First-principles data

## WS2 (2H polytype, P63/mmc) containing 5.7×10²⁰ V atoms per cm³ on 3.12% of its W lattice sites, bulk layered crystal, periodic array of neutral dopants, at the undoped r2SCAN+rVV10 lattice, no spin-orbit coupling
r2SCAN on r2SCAN+rVV10 geometries results
remark: the same calculation in HSE06 missed its lab check
hole Drude effective mass: 0.789 mₑ
unscreened plasma energy ħω_p: 1.00 eV

## Mg-substituted BAs (F-43m, B-site dopant fraction 6.25%, dopant concentration 2.3×10²¹ cm⁻³), periodic array of neutral dopants, at the undoped r2SCAN lattice, no spin-orbit coupling
TASK on r2SCAN geometries results
remark: the same calculation in HSE06 missed its lab check; the mass is rough, as the band is strongly mixed
hole Drude effective mass: 0.395 mₑ
unscreened plasma energy ħω_p: 2.82 eV

## Si (Fd-3m) with In on 0.781% of the Si sites (3.9×10²⁰ cm⁻³), periodic array of neutral dopants, at the undoped r2SCAN lattice, no spin-orbit coupling
LAK on r2SCAN geometries results
remark: the same calculation in HSE06 missed its lab check; the mass is rough, as the band is strongly mixed
hole Drude effective mass: 0.421 mₑ
unscreened plasma energy ħω_p: 1.13 eV

## heavily doped AlP (F-43m) with 3.12% substitution of P by C ([C] = 7.6×10²⁰ cm⁻³), periodic array of neutral dopants, at the undoped r2SCAN lattice, no spin-orbit coupling
r²SCAN results
remark: the same calculation in HSE06 missed its lab check
hole Drude effective mass: 0.655 mₑ
unscreened plasma energy ħω_p: 1.26 eV

## heavily doped AlP (F-43m) with 1.56% substitution of Al by Zn ([Zn] = 3.8×10²⁰ cm⁻³), periodic array of neutral dopants, at the undoped r2SCAN lattice, no spin-orbit coupling
LAK on r2SCAN geometries results
remark: the same calculation in HSE06 missed its lab check
hole Drude effective mass: 0.769 mₑ
unscreened plasma energy ħω_p: 0.826 eV